Within DD-RSH-CAM, Zn-site Sb (SbZn) in cubic TeZn is found to have an emission width at 300 K (hole capture at charge 0) of 0.33 eV. Al(N(CH$_3$)$_2$)F$_2$ adsorbed on Al/Rh-terminated RhAl(110) was studied in detailed balance with unit sticking on RPBE//rev-vdW-DF2 (remark: the same calculation in rev-vdW-DF2 missed its lab check on binding energies), where its log10 of the desorption rate constant in s⁻¹ (200 °C) equals 5.8, its log10 of the desorption rate constant in s⁻¹ (300 °C) equals 7.9 and its log10 of the desorption rate constant in s⁻¹ (400 °C) equals 9.4. The H–Sn complex (H$_{i}$–Sn$_{Ga}$) in GaInO$_4$Zn (space group P2/m) (cation-ordered cell, M = 1 μB at charge +1, M = 0 μB at charge 0, metastable structure in charge state 0) was studied in HISS (remark: one charge is never the lowest (negative U); the pair isn't bound at some charges; one vibration describes it poorly; such barriers missed their lab check, and real ones can be far lower), where its classical capture barrier from the configuration-coordinate curves (electron capture at charge +1) equals 0.07 eV and its classical capture barrier from the configuration-coordinate curves (hole capture at charge 0) equals 1.08 eV. the gas-phase dissociative ionization e⁻ + Li(dmae) → Li + dmae⁺ (rearranged) + 2 e⁻ (dmae: 2-dimethylaminoethoxo) was studied in r2SCAN-D4//ωB97X-D3(BJ) (remark: not checked against measurements), where its thermochemical threshold energy at 0 K equals 9.03 eV. gas-phase silyl group transfer between MoOCl$_3$ and SiH$_4$ producing MoO(SiH$_3$)Cl$_2$ and HCl was studied in transition-state theory with Eckart tunneling on PW6B95-D3(BJ)//ωB97X-D3(BJ) (remark: not checked against measurements), where its log10 of the rate constant in cm³ molecule⁻¹ s⁻¹ (100 °C, high-pressure limit) equals -28.5, its log10 of the rate constant in cm³ molecule⁻¹ s⁻¹ (200 °C, high-pressure limit) equals -25.3, its log10 of the rate constant in cm³ molecule⁻¹ s⁻¹ (300 °C, high-pressure limit) equals -23.1 and its log10 of the rate constant in cm³ molecule⁻¹ s⁻¹ (400 °C, high-pressure limit) equals -21.5. the gas-phase dissociative electron attachment e⁻ + ZrCl2(OMe)2 → ZrCl(OMe)2 + Cl⁻ was studied in r2SCAN-D4//ωB97X-D3(BJ) (remark: not checked against measurements), where its thermochemical threshold energy at 0 K equals 1.53 eV. polar orthorhombic (Pca21) ZrO$_2$ with Sc on 6.25% of the cation sites and compensating vacancies on 1.56% of the O sites (Zr$_{30}$Sc$_2$O$_{63}$ SQS (one configuration), (001) film strained biaxially by -3%, collective polarization reversal, o-t-o path) was studied in HSE06 on r2SCAN+rVV10 geometries, where its calculated band gap (at the transition state) equals 5.3 eV. Within ωB97X-D3(BJ), the gas-phase protolysis TaF5 + (CH3)2NNH2 → Ta(CH3N(CH3)NH)F4 + HF is found to have a Ta-F distance (reacting bond in the first reactant) of 1.85 Å, a Ta-F Mayer bond order (reacting bond in the first reactant) of 1.07, a Hirshfeld charge on the Ta in the first reactant of 1.04 e, a H-N distance (reacting bond in the second reactant) of 1.01 Å and a H-N Mayer bond order (reacting bond in the second reactant) of 0.99. A Zr atom (bonded to 4 I, and to 3 Cu of the surface) of intact adsorbed ZrI4 on bare Cu(111) (coverage 1.14 per nm²) was studied in r2SCAN on r2SCAN+rVV10 geometries, where its Bader charge of Zr (ground state) equals 1.71 e, its Bader charge of Zr (with the core hole, counting its charge) equals 1.25 e and its adsorbate's gain of Bader electrons with the core hole (which overstates the charge transfer) equals 1.25. A surface O atom (bonded to Si, and to C of the adsorbate; 1.6 Å below the adsorbate-free surface's top heavy atom) beside reacted 3-hexyne (inserted into a surface Si-O bond) on dried a-SiO$_2$ with strained, exposed Si atoms and 1.4 free OH groups per nm² (adsorbed at a surface density of 0.69 × 10¹⁴ per cm²) was studied in r2SCAN+rVV10 (remark: one small patch, and a learned potential made the glass; the surface is metastable, as it has a lower form; other products may be lower), where its bond length O-Si equals 1.63 Å and its bond length O-C (to the adsorbate) equals 1.39 Å. InAs (F-43m) with Mg replacing 3.7% of the In atoms (6.6×10²⁰ cm⁻³) (periodic doping, neutral charge state, lattice vectors held at pristine r2SCAN+rVV10 values, SOC off) was studied in HSE06 on r2SCAN geometries (remark: not checked against measurements), where its Fermi level below the valence band edge (undoped host with as many holes in rigid bands) equals 0.212 eV and its density of states at the Fermi level (undoped host with as many holes in rigid bands) equals 4.8e+21 per eV per cm³. A recoiling Si atom in SiGe (space group F-43m) (bonded to 4 Ge, 144-atom cell at 0 K, kicked about 3° off [111], 3° from pointing at a bonded neighbour, on a line that passes 0.1 Å from the Ge atom 2.4 Å ahead, one trajectory after a recoil of 15.7 eV) was studied in HSE06 on r2SCAN geometries (remark: not checked against measurements), where its energy stored in the relaxed damage equals 7.13 eV. Within r2SCAN+rVV10, Al:Hf$_{0.5}$Zr$_{0.5}$O$_2$, tetragonal P42/nmc, 6.25% cation-site substitution with 1.56% compensating and 3.12% additional uncompensated O-site vacancies (no applied stress, one SQS realization with cell contents Hf$_{15}$Zr$_{15}$Al$_2$O$_{61}$) is found to have an effective coordination number of O of 3.1 and a mean bond length of O of 2.105 Å. Gd-doped wurtzite AlN with Gd on 16.7% of cation sites ((0001) epitaxial film, -2% biaxial strain, alloy modeled by one Al$_{40}$Gd$_8$N$_{48}$ SQS) was studied in r2SCAN+rVV10, where its mean Bader charge of Al equals 2.49 e, its mean Bader charge of Gd equals 1.86 e and its mean Bader charge of N equals -2.39 e. Within r2SCAN molecular dynamics, the recoil ejection of SiCl from the surface of Si(100)-(2×1), with one H on each dimer atom, then modified (H replaced by Cl: 0.8 per nm²) (kick along the outward normal to the group SiCl as a whole, which has 3 Si-Si bonds to the surface and whose Si lies 1.94 Å below the highest atom, 1.18 nm² cell at 0 K, one trajectory after a recoil of 9.692 eV) is found to have a largest displacement in the slab (as the SiCl comes clear) of 1.03 Å. an isolated system of one neutral sodium atom and one neutral argon atom (lowest state found, V(r)/(Z_1Z_2e²/4πε_0r)) was studied in scalar-relativistic r2SCAN (remark: not checked against measurements), where its screening function (1.5 Å apart) equals 0.00545, its screening function (1.6 Å apart) equals 0.00398, its screening function (1.8 Å apart) equals 0.00208, its screening function (2 Å apart) equals 0.00109, its screening function (2.2 Å apart) equals 0.000590 and its screening function (2.4 Å apart) equals 0.000338. wurtzite AlN with B on 16.7% of the cation sites and Y on 16.7% of the cation sites (stress-free, one quasi-random Al32B8Y8N48 cell) was studied in HSE06 (remark: not checked against measurements), where its lattice constant a equals 3.222 Å and its lattice constant c equals 4.857 Å. The reaction O-H* + MoO2Cl2 → O-MoO2Cl* + HCl at a full inhibitor layer of benzenethiol (bound by PhSH + OH* → C6H5S* + H2O; 2.7 per nm²), less one molecule per cell, on non-crystalline Al$_2$O$_3$ with 7.2 surface OH groups per square nanometer (1.11 nm² periodic slab model) was studied in r2SCAN+rVV10 (remark: not checked against measurements; one patch of a glass that a learned potential made; the slab has a lower form), where its transition-state energy (relative to the separated reactants) equals -0.09 eV, its activation barrier (from the adsorbed state) equals 1.25 eV, its reaction energy (from the separated reactants to the adsorbed products) equals -0.38 eV and its reaction energy (from the separated reactants to the separated products) equals -0.17 eV. Within RPBE//rev-vdW-DF2, an adlayer of atomic B on Mo(111) (1.2 nm² cell) (remark: the surface itself rearranges) is found to have a mean formation energy per adsorbate (14.1 per nm², against BH3(g) and H2(g)) of -1.48 eV. Within r2SCAN-D4//ωB97X-D3(BJ), the gas-phase dissociation SiMeF → SiF + CH3 (remark: not checked against measurements) is found to have a bond dissociation energy at 0 K of 2.99 eV. an isolated pair of neutral Rb and Cd atoms (lowest electronic state found, relative to the separate atoms) was studied in scalar-relativistic Hartree-Fock (remark: not checked against measurements), where its interaction energy (0.7 Å apart) equals 900.2 eV, its interaction energy (0.8 Å apart) equals 551.4 eV, its interaction energy (0.9 Å apart) equals 338.2 eV, its interaction energy (1 Å apart) equals 213.1 eV, its interaction energy (1.1 Å apart) equals 139.0 eV and its interaction energy (1.2 Å apart) equals 93.50 eV. Within PBEsol, randomly placed Si vacancies in TaSi2 (space group P6222) (5.8 per 100 lattice sites, or 9% of the Si sites) is found to have a density of 9.06 g/cm³ and a volume change from the perfect crystal with as many sites (uncertain by 0.5 points or more) of -1.0 %. the reaction Nb(CH3)3Cl2(g) + 6 SiH2I2(g) → NbSi2(s) + 3 SiI4(g) + SiCl2(g) + 9/2 H2(g) + 3 CH4(g) was studied in optB88-vdW//rev-vdW-DF2 (remark: this method missed its lab check, putting depositions too far uphill), where its electronic reaction energy equals -2.89 eV, its reaction free energy with each gas at 1 bar (200 °C) equals -4.60 eV, its reaction free energy with each gas at 1 bar (300 °C) equals -4.95 eV and its reaction free energy with each gas at 1 bar (400 °C) equals -5.31 eV. Within r2SCAN, a Zn atom (bonded to 4 O; 2.96 Å from the defect) at interstitial H (charge +1; as a hydroxyl; nearest metals Zn at 2.5 Å, In at 2.5 Å, Ga at 2.6 Å, Zn at 2.7 Å and Zn at 3.0 Å) in amorphous multicomponent oxide with In, Ga and Zn cations in a mole ratio of 5:1:6 (remark: such values missed their lab check; a learned potential made the glass; includes a lasting rearrangement of the glass) is found to have a quadrupole coupling C_Q of ⁶⁷Zn of 21.1 MHz and a field-gradient asymmetry η of 0.57. Within HSE06-D3//r2SCAN+rVV10, SiH2I2 adsorbed on β-Si3N4(0001) with 6.0 NH2 and 6.0 NH per nm² (coverage 0.67 per nm², intact) (remark: not checked against measurements) is found to have an adsorption energy (negative if bound) of -0.89 eV. An interstitial B atom (B$_{i}$) in monoclinic HfO$_2$ (space group P2$_1$/c) (charge +1, atom: O with 1 B at 1.41 Å and 3 Hf at 2.15 to 2.30 Å, 1.4 Å from the defect) was studied in r2SCAN, where its Bader charge of O (ground state) equals -1.51 e and its change in the Bader charge of O (from the perfect crystal) equals -0.22 e. V$_{Rh}$-mediated Zn$_{Rh}$ diffusion in Rh (space group Fm$\bar{3}$m) (path: the lowest for long-range travel) was studied in PBEsol, where its migration barrier equals 1.82 eV. the Ru adatom on hcp Ru(10-11) (ideal cut, lowest-energy termination) was studied in PBEsol (remark: the same calculation in r2SCAN missed its lab check), where its migration barrier (along [010]) equals 1.12 eV, its activation energy of diffusion, formation plus migration (along [010]) equals 2.05 eV, its migration barrier (across [010]) equals 1.12 eV and its activation energy of diffusion, formation plus migration (across [010]) equals 2.05 eV. Within PBEsol on HSE06 geometries, Zn-site Pt (PtZn) in zincite (OZn) (charge +2, spin 1, about C3v symmetry, nucleus: O with 1 Pt at 2.03 Å and 3 Zn at 2.05 Å, 2.03 Å from the atom with the most spin) (remark: the ground state is unsure) is found to have an isotropic ¹⁷O hyperfine coupling a of -1.47 MHz, an axial ¹⁷O hyperfine coupling b (A∥ = a + 2b) of 1.30 MHz, a quadrupole coupling eQVzz/h of ¹⁷O of -5.20 MHz and a net spin on the atom (in its Voronoi cell) of 0.026 electrons. loss of a C atom from CNH* to the Co/Si-terminated CoSi(100) surface, leaving NH* + C* was studied in harmonic transition-state theory on optB88-vdW//rev-vdW-DF2 (remark: the same calculation in rev-vdW-DF2 missed its lab check on barriers; the surface itself rearranges), where its log10 of the backward rate constant in s⁻¹ (300 °C, per site at unit coverages) equals 2.5. an isolated system of one neutral thallium atom and one neutral lead atom (lowest state found, referenced to the free atoms) was studied in scalar-relativistic ωB97M-V (remark: not checked against measurements), where its interaction energy (1 Å apart) equals 430.5 eV and its interaction energy (1.1 Å apart) equals 277.0 eV. hydrogen loss from adsorbed SiHCl (SiHCl* → SiCl* + H*) on the Mo/Si-terminated (110) slab of tetragonal MoSi$_2$ was studied in r2SCAN+rVV10//rev-vdW-DF2 (remark: the same calculation in rev-vdW-DF2 missed its lab check; the path may rise further; the barrier may be far too high, as the path may not begin at the reactant's lowest pose; only an estimate, as no saddle converged), where its activation barrier from the adsorbed reactant equals 0.61 eV.